Computed values

crystal, symmetry, case, functional, remark, result
cubic UPdCu4, "F-43m, cubic", "titanium substituting for uranium, 25% Ti doping", LDA (VWN), -, calculated gap between filled and empty levels 0.000 eV
LaCoGa6, P4/mmm, "neutral Ga-on-La antisite, 32-atom cell, from the pure elements", PET-OMat-S (machine-learned potential), doubtful: the cell's symmetry or starting geometry may have kept it from a lower structure, formation energy 3.3 eV
orthorhombic Fe2CoPt3Ni2, "Pmmm, orthorhombic", -, r²SCAN, -, density of states within about 0.4 eV of the Fermi level 0.452 states/eV per atom; spin polarisation near the Fermi level -42.27 %; largest spin moment on one atom 3.368 μB
Co2PtNi3Al6, -, "(100) slab, film thickness ca. 12 Å, Miller indices {102} in the underlying tetragonal lattice, Ir substitution at the outermost Co positions", HSE12, doubtful, work function 5.0 eV
tetragonal Pt4Pd4Bi(100) slab, "I4/mmm, tetragonal", film 8.5 angstroms in thickness, PET-MAD-S 1.6 (machine-learned potential), -, surface energy 1.7 J/m2
orthorhombic KNaPtTe2, "Cmc21, orthorhombic", "chlorine substituting for tellurium (7-fold site), site fraction 1/12", r²SCAN, -, lattice constant a 3.992 Å; lattice constant b 12.09 Å; lattice constant c 12.37 Å; mean distance from the doped site to its 2 nearest neighbours 2.894 Å; change in volume per atom -1.464 %
MgZn5SSe5, Pm, "P substituting for Se (site 5 of 5), 1 in 10", r²SCAN, "doubtful: the moment doesn't fit the electron count, so bands are partly filled on this k-mesh", net spin moment of the cell 0.554 μB; largest spin moment on one atom 0.140 μB
tetragonal MnCo5(101) slab, "P4/mmm, tetragonal", film 4.7 angstroms in thickness, GGA-PBEsol, -, surface energy 3.0 J/m2
rhombohedral CdAt2, "R-3m, rhombohedral", "atomically thin sheet, 1L nanosheet", MGGAC, -, hole mass (harmonic mean over directions) 0.567 m_e
triclinic Ta6Re6S23Cl, "P1, triclinic", -, r2SCAN+D3(BJ), -, lattice constant a 7.865 Å; lattice constant b 9.224 Å; lattice constant c 10.39 Å
monoclinic Ba3Zn4Ge2(110) slab, "C2/m, monoclinic", film 8.2 angstroms in thickness, HSE, -, density of states within about 0.2 eV of the Fermi level 0.469 states/eV per atom
trigonal Mg6PtAg2, "P-3m1, trigonal", -, GGA-PBEsol, -, calculated band gap 0.0 eV
K4Pt2TeSe3, Cm, -, r²SCAN, -, formation energy -1.0 eV/atom
triclinic Ga7N2P3As2, "P1, triclinic", -, r²SCAN, -, lattice constant a 3.713 Å; lattice constant b 6.424 Å; lattice constant c 11.04 Å
tetragonal BaCaLa(100) slab, "P4/nmm, tetragonal", film 5.9 angstroms in thickness, HSE, doubtful, density of states within about 0.2 eV of the Fermi level 1.218 states/eV per atom
BeAgVO4, I-4, "neutral Be interstitial, 35-atom cell", DSH, doubtful, calculated widest gap near the Fermi level 4.434 eV
rhombohedral Mg2SeTe(11-20) slab, "R3m, rhombohedral", film 15.3 angstroms in thickness, revTPSS, -, ionization potential 5.8 eV
monoclinic Ba2V3O9, "P21, monoclinic", "hafnium substituting for vanadium (site 3 of 3), site fraction 1/6", r²SCAN, -, net spin moment of the cell 1 μB
rhombohedral AuAg4(10-11) slab, "R-3m, rhombohedral", film 4.9 angstroms in thickness, vdW-DF-C09, -, work function 4.6 eV
trigonal CrTiHfN3(11-20) slab, "P3m1, trigonal", film 4.6 angstroms in thickness, r²SCAN, not the ground state, magnetic moment 0.6 μB/atom
La5As4Bi, R-3m, -, PET-OMat-S (machine-learned potential), -, volume 31 Å³/atom
tetragonal Ti4NO, "I41md, tetragonal", -, SevenNet-0 (machine-learned potential), -, lowest optical phonon at the zone centre (negative if imaginary) -39.26 cm⁻¹
HfVO4, P2/c, "(010) surface, 15.3 Å film", r2SCAN+D3(BJ)-ATM, -, largest spin moment on one atom 0.859 μB
orthorhombic Sr2CdSb2(100) slab, "Cmc21, orthorhombic", film 4.7 angstroms in thickness, HSE, -, ionization potential 4.2 eV